DFT results

Compound  Symmetry  Case  Method  Remark  Result
MgCdSeTe  R3m  -2% biaxial strain in the (10-10) plane  r2SCAN  -  volume 30.1 A^3/atom
MoWO5  C2/c  -  r2SCAN  -  volume 12.1 A^3/atom
Ga4TeSe3  Cm  -  r2SCAN+D3(BJ)  -  enthalpy of formation -0.60 eV/atom
Li3PS4  I-42m  -  PBEsol  -  bulk modulus B_0 35 GPa
Na2LiVH6  Fm-3m, #225  -  PET-OMat-S (machine-learned potential)  -  lowest zone-centre optic mode frequency (negative when imaginary) -134.7 cm^-1
LuGaF6  R-3, #148  -  r2SCAN  -  calculated E_g 6.69 eV
CaFe7O12  Im-3, #204  -  PBEsol  not the ground state  enthalpy of formation -1.47 eV/atom
Ag2MnSnS4  I-4  -  LDA  -  magnetic moment 0.00 μB per atom
VCoGe  I4mm, #107  -  PBEsol  -  volume 12.1 A^3/atom
MnPdN2  I-42d, #122  -  AM05  -  density of electronic states g(E) within roughly 0.2 eV on either side of the Fermi level 0.788 states/eV per atom
MoCu2B4  Immm  -  PET-OMat-S (machine-learned potential)  -  enthalpy of formation 0.03 eV/atom
PbGeAs2  I-42d, #122  2 GPa  HSE06  -  calculated E_g 0.19 eV
Lu4SiSe3  I4/mmm, #139  -  PBEsol  -  density ρ 9.232 g/cc; average nearest-neighbor distance 2.751 angstrom; length of lattice vector a 5.564 angstrom; unit cell dimension c 11.21 angstrom; average nearest-neighbor distance at the 6-coordinate Lu site 2.790 angstrom
ZrNb2Pt  Ama2, #40  1.5 GPa  r2SCAN  -  density of electronic states g(E) within roughly 0.2 eV on either side of the Fermi level 0.603 states/eV per atom
Ca5Pt2Sn  I4/mcm  -  HSE06  -  calculated E_g 0.00 eV
Cd3Hg5O8  P1  -  rev-vdW-DF2  -  volume 15.0 A^3/atom
Y2Rh5P2  P4/mmm  -  HSE06  -  volume 15.8 A^3/atom
CdZr3Se  Cmcm  -  PBEsol  -  Debye temperature from elastic constants 264.4 K
MgCdZn4O6  P3, #143  -  HSE06  -  calculated direct band gap 2.562 eV
TiMo4  I4/m, #87  -  LAK  -  density of electronic states g(E) within roughly 0.2 eV on either side of the Fermi level 0.597 states/eV per atom
PbSi3  P-4m2, #115  -  PBEsol  -  elastic modulus C33 105.2 GPa; elastic modulus C44 46.30 GPa; ν (Hill average) 0.265; longitudinal sound speed in the polycrystalline material 4.840 km s⁻¹; transverse acoustic velocity v_T in polycrystalline form 2.735 km s⁻¹; Debye temperature from elastic constants 313.4 K
K2CdSiTe4  I-42m, #121  ε_biax = +3% in the (110) plane  PET-MAD-S 1.6 (machine-learned potential)  -  volume 34.6 A^3/atom
NaBaTiBiO6  F-43m  -1% biaxial strain in the (001) plane  BLYP  doubtful  hole effective mass (harmonic mean over directions) 1.369 m₀
LiAs3O8  C2/m  -  LDA  -  calculated direct band gap 1.338 eV